* H$_2$* → 2H* step on Rh(111) precovered with methylcyclopentadienyl (MeCp) at 2.5 per nm², surface cell area 1.57 nm²: RPBE//rev-vdW-DF2 (remark: an adsorbed state may be short-lived; only a state on top of the layer, and a chemisorbed one may have been missed; it may split as it lands; no saddle, as the path falls straight to the products) energy of the proposed path's top above the adsorbed reactant 0.35 eV
* surface reaction Ni(PF$_3$)$_3$_ads → Ni(PF$_3$)$_2$_ads + PF$_3$_ads on Ni$_2$Al$_3$(10$\bar{1}$1), Al termination: rev-vdW-DF2 (remark: this method missed its lab check; no saddle was found on the path) energy of the proposed path's top above the adsorbed reactant 0.03 eV
* the reaction AlBr2* → AlBr* + Br* on Mo(110): rev-vdW-DF2 (remark: this method missed its lab check; no saddle, as the path falls straight to the products; the top lies below the separated reactants or products) energy of the proposed path's top above the adsorbed reactant -0.04 eV
* O$_3$* → O$_2$* + O* on Ir(111) at an hfac precoverage of 1.9 nm⁻², 1.61 nm² cell, hfac: hexafluoroacetylacetonate: RPBE//rev-vdW-DF2 (remark: the layer rearranges into a higher form than its reference, and a lower one may exist; an adsorbed state may be short-lived; it may split as it lands; no saddle, as the path falls straight to the products; the top lies below the separated reactants or products) energy of the proposed path's top above the adsorbed reactant -0.25 eV
* the reaction AlFI2* → AlFI* + I* on Al-terminated NiAl(100): r2SCAN+rVV10//rev-vdW-DF2 (remark: the same calculation in rev-vdW-DF2 missed its lab check; no saddle, as the path falls straight to the products; the top lies below the separated reactants or products) energy of the proposed path's top above the adsorbed reactant -0.09 eV, energy of the proposed path's top relative to the gas-phase reactant -3.24 eV
* the reaction SiClI* → SiCl* + I* on Mo/Si-terminated tetragonal MoSi2(110): r2SCAN+rVV10//rev-vdW-DF2 (remark: the same calculation in rev-vdW-DF2 missed its lab check; no saddle, as the path falls straight to the products) energy of the proposed path's top above the adsorbed reactant 0.13 eV
* reaction Ru(CH3C(O)CHC(CH2)O)(acac)(CO)2* → Ru(acac)(CO)2* + CH3C(O)CHC(CH2)O* on Ru(0001), acac: acetylacetonate: r2SCAN+rVV10//rev-vdW-DF2 (remark: the same calculation in rev-vdW-DF2 missed its lab check; the barrier may be far too high, as the top wasn't joined to the reactant; no saddle, as the path falls straight to the products) energy of the proposed path's top above the adsorbed reactant 0.58 eV
* elementary step Al(CH$_3$)$_2$Cl* → Al(CH$_3$)Cl* + CH$_3$* over the Al termination of RuAl(100) covered by an additional 14.9 Al atoms per nm², surface cell area 1.07 nm²: RPBE//rev-vdW-DF2 (remark: the barrier may be too high, as the path starts above the reactants' lowest state; the layer is metastable; no saddle was found on the path) energy of the proposed path's top above the adsorbed reactant 0.42 eV, energy of the proposed path's top relative to the gas-phase reactant -0.12 eV, energy of the proposed path's top less that on the clean surface, both relative to the gas -0.02 eV